DFT results

| formula | space group | theory | shear elastic modulus [GPa] | Young modulus [GPa] | ν | density [g/cm^3] | inverse volume compressibility [GPa] | AU |
|---|---|---|---|---|---|---|---|---|
| Co2YSiC | Cmcm | DFT-r2SCAN | 102 | 258 | 0.26 | 6.38 | 180 | 0.32 |